## zirconium rhodium bismuth antimonide (Zr2Rh2BiSb) (P-4m2)
HSE06 results
remark: doubtful: it includes the strain energy of another functional's geometry
alloy formation enthalpy from the F-43m parent compounds ZrRhSb and ZrRhBi: 2.150 meV atom⁻¹